Calculated properties

Q: What does HSE06 on r2SCAN geometries give for Be_Si at a Lomer edge dislocation in Si (Fd-3m) (Burgers vector 1/2⟨110⟩, line along ⟨110⟩, glide plane (001), core structure: 5/7 ring, one defect per 15.4 Å of line) (remark: not checked against measurements; the crystal between the cell's cores is strongly sheared)?
A: The most stable charge state at the dislocation core with the Fermi level at mid-gap is -2 e, the thermodynamically stable defect charge state in bulk, midgap Fermi level is -2 e, the 0/-2 charge-state transition energy at the dislocation core, referenced to the bulk valence band edge is 0.53 eV, the (0/-1) transition level above the bulk valence band maximum for the defect in bulk material is 0.12 eV and the (-1/-2) transition level above the bulk valence band maximum for the defect in bulk material is 0.40 eV.

Task: estimate the HSE06 on r2SCAN geometries result for C on Ge's site at the Lomer edge dislocation in Ge (Fd-3m) (Burgers vector 1/2⟨110⟩, line along ⟨110⟩, glide plane (001), core structure: 5/7 ring, one defect per 16.1 Å of line) (remark: not checked against measurements; an electronic state is unsure; the crystal between the cell's cores is strongly sheared).
Answer: equilibrium charge state q at the dislocation core for E_F = E_VBM + 12% of E_g 0.00 e and most stable charge state in the bulk with the Fermi level 12% of the way up the gap 0.00 e

Q: What does PBEsol on r2SCAN geometries give for an extra Sn atom in amorphous SiO2 with one OH group per six Si (ε_F = E_g/2, referenced to the VBM) (remark: not checked against measurements; the glass is a bond-switching model; no lower charge was tried)?
A: The preferred charge state is 0.00 e.